DFT results

InLaS₂ (R3̄m), pressurized to 1 GPa | TM | hole effective mass (harmonic mean over directions): 0.367 m₀
IrNi5CuAg (Immm) | PBEsol | mean atomic volume: 12 Å³ per atom
Al₄Pt₂Mo₂Ta (C222), pressurized to 4 GPa | HSE06 | N(E) within ~0.2 eV of E_F: 0.520 states/eV per atom
YN₂ (Fm3̄m) | PBEsol (remark: doubtful) | heat of formation: 0.2 eV/atom
Al₉Mn₂Sr (P6/mmm) | revTPSS | N(E) within ~0.4 eV of E_F: 0.438 states/eV per atom | spin polarisation in the vicinity of the Fermi level: -32.03 % | largest on-site spin moment: 1.527 μB
MgSrGe₄ (P6/mmm) | r²SCAN | heat of formation: -0.2 eV/atom
hafnium germanate (I4̄m2) | SevenNet-l3i5+D3(BJ) (machine-learned potential) | VRH shear modulus G: 55.01 GPa | Hill Young's modulus E_H: 149.3 GPa | C11: 297.4 GPa | C12: 91.64 GPa | C13: 136.7 GPa | C33: 245.6 GPa
NbRbH₆ (Pmmm), pressurized to 2.5 GPa | optB88-vdW | mean atomic volume: 11 Å³ per atom